baddeleyite-type hafnium oxide, N_O, on the O site with 3 Hf neighbours at a mean 2.08 Å, net spin 1 μB at charge +2 and 0 μB at charge +1, in a metastable form at charge +1 by DD-r2SCAN (remark: it has rearranged away from the named sites; one charge is never the lowest (negative U); such values missed their lab check) → vertical emission energy if radiative (electron capture at charge +2) 2.63 eV, vertical photoionization energy (electron release from charge +1) 5.75 eV